First-principles data

HISS predicts that interstitially incorporated O close to where the SiO2 film meets the 4H-SiC(1-100) substrate (1.8 Å deep in the 4H-SiC at interface 2, +2 charge state bonded to 1 C + 1 Si, -2 charge state bonded to 3 Si) (remark: one site in one model; a metastable level in HSE06; includes a wider rearrangement of the stack; the same calculation in HSE06 missed its lab check) has a transition level above valence band of 4H-SiC (-1/-2) of 2.49 eV.